SevenNet-0 (machine-learned potential) gives RuNiAgAl intermetallic (space group F-43m, cubic) a shear modulus (Hill average) of 11.60 GPa, a Young's modulus (Hill average) of 33.84 GPa, an elastic constant C11 of 140.4 GPa, an elastic constant C12 of 137.4 GPa, an elastic constant C44 of 31.78 GPa and a Poisson's ratio (Hill average) of 0.459. rev-vdW-DF2 predicts that tetragonal barium tin tetrafluoride has a density of 5.279 g/cm³, a mean distance to the nearest neighbour of 2.344 Å, a lattice constant a of 4.392 Å, a lattice constant c of 10.83 Å and a mean distance from the Ba site to its 4 nearest neighbours of 2.643 Å. Measurements on BaSnF4 (P4/nmm) find a density of 5.15 g/cm³ (tetragonal, X-ray density) and a = 4.356, c = 11.289 Å (tetragonal). LDA predicts that Mg2PBr (space group R3m, rhombohedral) has a bulk modulus of 33 GPa. MACE-MPA-0 (machine-learned potential) predicts that TiMoRu3Co3 (space group P-4m2) has a lowest optical phonon at the zone centre (negative if imaginary) of 119.6 cm⁻¹. PBE gives the cesium lithium tantalum oxide CsLiTa2O6 (space group Fm-3m, cubic) a calculated band gap of 2.07 eV. r²SCAN gives GaBP2 (space group P-4m2, tetragonal) a transverse speed of sound in a polycrystal of 4.784 km/s and an elastic Debye temperature of 627.0 K. PBEsol gives Fe3Mn6GeSi2 (space group P-3m1) (-0.75% biaxial strain in the (0001) plane) a strain normal to the (0001) plane of 0.430 %. LDA predicts that Al2Ga2N3As (space group Cm, monoclinic) has a volume of 13.1 Å³/atom.